Calculations on IrCoSi2 (Pmn2_1, No. 31) with SevenNet-0 (machine-learned potential) yield an E_f of -0.63 eV per atom. With DFT (PBE), we obtain for GeZrO3 (Amm2, No. 38) an E_f of -2.35 eV per atom. With PET-OMAD-S (machine-learned potential), we obtain for HfZrTa2W2 (Pmma) an E_f of -0.05 eV per atom. In the lab, SiC (F-43m) shows a formation enthalpy of -65.3 kJ/mol (β, cubic, 298 K). With r2SCAN meta-GGA, we obtain for 3C-SiC (F-43m) (remark: doubtful: it includes the strain energy of another functional's geometry) an E_f of -0.36 eV per atom. Calculations on InAuSb2 (P3m1, No. 156) with DFT (PBEsol) yield an E_f of 0.11 eV per atom. With DFT (PBEsol), we obtain for CrMnPAs (P3m1, No. 156) an E_f of -0.33 eV per atom. Calculations on ScAlO3 (scandium aluminate) (R3, No. 146) (R3 order with 50% unlike pairs) with DFT (PBEsol) yield an E_f of -3.32 eV per atom. With DFT (PBEsol), we obtain for GdScFe4 (F-43m, No. 216) an E_f of -0.13 eV per atom. Calculations on YScN2 (C2/m, No. 12) with PET-MAD-S 1.6 (machine-learned potential) yield an E_f of -2.04 eV per atom. Calculations on Ge4SSe2Te (Cm) with DFT (PBE) yield an E_f of -0.21 eV per atom. With MACE-MPA-0 (machine-learned potential), we obtain for MnHg2Sn2 (Fmmm, No. 69) an E_f of 0.08 eV per atom. Calculations on W2MoReS8 (P-6m2, No. 187) with r²SCAN+rVV10 (remark: doubtful: it includes the strain energy of another functional's geometry) yield an E_f of -0.84 eV per atom. Calculations on Ba2ScNbO6 (P4/mmm) with r2SCAN meta-GGA (remark: doubtful: it includes the strain energy of another functional's geometry) yield an E_f of -3.38 eV per atom. Calculations on hexagonal ReB2 (P63/mmc) with r2SCAN meta-GGA yield an E_f of -0.44 eV per atom. With DFT (PBE), we obtain for NiIn3 (P6_3/mmc, No. 194) (remark: doubtful: it includes the strain energy of another functional's geometry) an E_f of 0.19 eV per atom. With DFT (PBEsol), we obtain for Mn2IrCoGe2 (P-6m2, No. 187) an E_f of -0.17 eV per atom.